Simulation summary

Crystal, Space group, System, Theory, Remark, Substitution energy E_sub [eV]
Ga3AlAs4, I222, "substitutional tin on the aluminum site (SnAl), under +0.5% of biaxial strain in the (100) plane, 1 in 4", PBEsol, -, 1.42
NbS2, P63/mmc, "substitutional bismuth on the niobium site (BiNb), 1 in 8", PBE, doubtful: it includes the strain energy of another functional's geometry, 4.27